DFT-r2SCAN run on orthorhombic AlCu₂La₆ (#71) finished: nearest neighbours (Cu–Cu) = 2.53 Å, nearest neighbours (La–Cu) = 2.93 Å, nearest neighbours (La–Al) = 3.24 Å
DFT-r2SCAN run on tetragonal SnPt₇Si₂ (#139) finished: nearest neighbours (Pt–Si) = 2.43 Å, nearest neighbours (Pt–Sn) = 2.81 Å
DFT-r2SCAN run on tetragonal Pt₆TiMg (#123) finished: nearest neighbours (Pt–Pt) = 2.74 Å, nearest neighbours (Ti–Pt) = 2.74 Å, nearest neighbours (Mg–Pt) = 2.78 Å
DFT-r2SCAN run on rhombohedral Cs₂CeB₂O₆ (#166) finished: nearest neighbours (B–O) = 1.38 Å, nearest neighbours (Ce–O) = 2.26 Å, nearest neighbours (Cs–O) = 3.05 Å